First-principles data

GaAlN2 (space group P3m1), -2% biaxial strain in the (0001) plane; DFT (PBEsol); cell volume per atom 10.6 A^3/atom
YAlO3 (space group Imma), -1% biaxial strain in the (001) plane; DFT-LDA; directionally averaged hole effective mass (harmonic mean) 0.961 m0